bare (0001)-oriented β-Si3N4 surface, surface N atom (bonded to 3 Si, and to Al of the adsorbate; level with the adsorbate-free surface's top heavy atom) beside intact adsorbed AlMe3, at a coverage of 0.67/nm² | HSE06 ΔSCF on r2SCAN+rVV10 geometries (remark: its lab check passed, but had no case like this; the surface is metastable, as it has a lower form; at best metastable, as a reacted form is lower) | N 1s core-electron binding energy (CEBE) from the adsorbate-free substrate's vacuum level on a scale anchored to one measured line 403.96 eV | N 1s core-level shift with respect to the substrate line 1.31 eV